First-principles data

Crystal; Space group; System; Functional; Remark; Result
CoSi2; Fm-3m; unsupported 3.01-nm-thick nanosheet with (110) faces, made, conduction along [1-10] at 300 K, 16 atomic planes thick; PBEsol on rescaled r2SCAN geometries; not checked against measurements; "ballistic conductance per unit width G/W 27.6 G₀/nm; G_ballistic/A 0.712 ×10¹⁵ S/m²; Sharvin conductance per unit area relative to the bulk value 0.885; conductivity relative to bulk at the same constant relaxation time 0.761"
tetragonal P42/nmc HfO2 with Si substituting 6.25% of the cations; -; coherent with the (001) plane of the polar phase at +3% biaxial strain, in its own most stable orientation, one SQS supercell (Hf30Si2O64); LDA; "the same calculation in r2SCAN+rVV10 missed its lab check; the tetragonal cell is distorted, and is tetragonal only on average"; "εr^S (static, mean) 19.6; static κ normal to the film at fixed strain, in-plane fourfold axis 21.1; lowest principal clamped static permittivity ε^S 17.3; middle principal static relative permittivity at fixed strain 20.3; highest principal static relative permittivity at constant strain 21.2"
Al5W; P6322; atomic site-swapping disorder, long-range order parameter S = 0.74, with 1 fully ordered and 0 fully disordered, static lattice, directionally averaged; LDA + Kubo-Greenwood on PBEsol geometries; not checked against measurements; residual (zero-temperature) resistivity 175 micro-ohm cm
anatase-phase TiO2 in which 1 Ca and 2 Ta replace Ti atoms in a cell of 16 formula units; -; most stable arrangement identified, P1 cell fully relaxed at 0 GPa, ideal anatase axis convention with a ≤ b; GGA-PBEsol; "the same calculation in r2SCAN+rVV10 missed its lab check; the cell is polar, so this may be a frozen ferroelectric's response"; "wavenumber of the soft transverse optical phonon polarised along a 141 cm-1; soft-mode frequency along the b axis 200 cm-1; c-axis soft-mode frequency 295 cm-1; fractional soft-mode contribution to ε_ion along a 0.10; soft-mode fraction of the ionic dielectric constant along b 0.10; soft-mode fraction of the ionic dielectric constant along c 0.13"